* 4H-SiC, complex formed by fluorine incorporated on the carbon sublattice and vanadium incorporated on the silicon sublattice, 4H polytype, charge +3, spin 1/2, on the quasi-cubic site of C and the quasi-cubic site of Si, about C1 symmetry, nucleus: C with 3 Si at 1.86 to 1.87 Å and 1 V at 1.96 Å, 1.96 Å from the atom with the most spin: HSE06 A_iso(¹³C) -13.9 MHz, anisotropic ¹³C HFC A_aniso (A∥ = A_iso + 2A_aniso) 3.62 MHz, net spin within the atom's Voronoi cell 0.017 electrons, local s-channel spin population (PAW-sphere projection) -0.002 electrons